formula & space group & case & functional & remark & total magnetic moment per atom [μB per atom] \\
\hline
YMnFeGe$_2$ & I-4m2 & (100) surface, 7.8 Å film & r²SCAN+rVV10 & - & 1.2 \\
MnAu$_4$Ag & P4/mmm & (101) surface, 9.4 Å film & LDA (VWN) & not the ground state & 0.7 \\
RuCo$_2$Ni$_2$Al$_5$ & Cm & (11-20) surface, 6.1 Å film & HISS & - & 0.3 \\
FePd$_3$Pt & Cm & - & DFT-r2SCAN & - & 0.9 \\
TaFeIr6 & Pmma & - & DFT-PBEsol & not the ground state & 0.4 \\
CaMnSb$_2$ & P4/nmm & - & PBEsol+SOC & not the ground state & 0.8 \\
Ir$_3$Co & Imm2 & (100) surface, 4.0 Å film & DFT-r2SCAN & - & 1.0 \\
PrTlTe2 & R-3m & - & DFT-r2SCAN & - & 0.5 \\
NaCl-type CeSb & - & (001) surface, 9.4 Å film & DFT-r2SCAN & - & 0.5 \\
Nb$_2$V$_2$S$_5$Te$_3$ & Pm & - & rev-vdW-DF2 & - & 0.1 \\
LaCrS$_3$ & Pnma & - & DFT-HSE06 & - & 0.6 \\
MnSb$_2$ & Pa-3 & - & vdW-DF-cx & - & 1.0 \\
Ru$_2$CuAl$_3$ & - & (010) surface slab, about 12 Å thick ({110} on the underlying cubic axes), with Co for the outermost Ru & DFT-PBEsol & - & 0.1 \\
PtCo$_3$Ni & Cm & - & DFT-r2SCAN & - & 1.3 \\
Mg$_2$CrFeAl$_2$O$_8$ & Imm2 & - & optPBE-vdW & not the ground state & 0.5 \\
ZrMnPt$_2$ & I-4m2 & (100) surface, 5.9 Å film & DFT-PBEsol & - & 0.9 \\
Co$_3$Ga$_2$SnGe & C2/c & - & HISS & - & 0.4 \\
Zr$_2$FePd & P4/mmm & (110) surface, 6.8 Å film & DFT-PBEsol & - & 0.0 \\
Mn$_5$Ga$_6$ & Immm & (001) surface, 11.8 Å film & HSE12 & - & 1.8 \\
MgMnGe & P4/nmm & - & DFT (LDA) & - & 0.7 \\
LiAg$_3$Ru$_2$O$_6$ & C2/m & (010) surface, 13.3 Å film & HSE12 & - & 0.3 \\
HfMnIrRh & F-43m & (110) surface, 8.9 Å film & DFT-PBEsol & - & 1.1 \\
Ir$_5$Co$_4$ & I4/mmm & (110) surface, 11.0 Å film & r²SCAN+rVV10 & not the ground state & 1.1 \\
Zn$_2$Cr$_3$O$_8$ & C2/m & - & PBEsol+SOC & - & 0.5 \\
NbFe2In & Fm-3m & (110) surface, 6.4 Å film & DFT-HSE06 & - & 1.2 \\
TiPt$_2$Al$_4$ & R-3m & (10-11) surface, 10.9 Å film & PBEsol+SOC & - & 0.0 \\
Fe$_2$Co$_3$Ge & P-3m1 & (10-10) surface, 3.4 Å film & HISS & - & 2.1 \\
CsMnInCl$_6$ & P312 & (11-20) surface, 6.5 Å film & DFT-r2SCAN & - & 0.6 \\
Ir$_2$MnTe$_6$ & C2/m & (010) surface, 5.9 Å film & DFT-r2SCAN & - & 0.4 \\
RuIr4Co3 & P4/mmm & (110) surface, 5.6 Å film & DFT-r2SCAN & doubtful & 0.9 \\
AgCuF$_6$ & R-3 & (11-20) surface, 5.2 Å film & HISS & - & 0.0 \\
VSnGe & P3212 & - & BLYP & - & 0.1 \\